DFT results

Within DFT-PBEsol, diffusion of the pair of substitutional S and a vacancy on Al sites along the Σ3 (112)[1-10] symmetric tilt grain boundary in CsCl-type RhAl (remark: not checked against measurements) is found to have a ΔE$_{seg}$ (reference: same defect in bulk RhAl, negative = segregation favored) of -0.99 eV.